First-principles data

Crystal & System & Functional & Remark & Stable charge state q for E$_F$ anywhere in the GaN band gap [e] \\
\hline
N dangling bond (backed by three Ga) with O in place of the N near the interface of Al2O3 on GaN(0001) & 1.3 Å into the GaN from interface 2, the N face, (000-1), of GaN against Al2O3 & HISS & one site in one model; shallow levels aren't counted & 0.00 \\
N dangling bond (backed by three Ga) with added H near the interface of SiO2 on the polar faces of GaN & 1.0 Å into the GaN from interface 2, the N face, (000-1), of GaN against SiO2 & HISS & one site in one model; shallow levels aren't counted; a lower structure may be missing & 0.00 \\
V_N near the Al$_{0.25}$Ga$_{0.75}$N/GaN(0001) interface, with the Al$_{0.25}$Ga$_{0.75}$N pseudomorphic & 0.9 Å into the GaN from interface 2, the N face, (000-1), of GaN against Al0.25Ga0.75N, at a site bonded to 1 Al + 3 Ga & r2SCAN & one site in one model; shallow levels aren't counted & 1 \\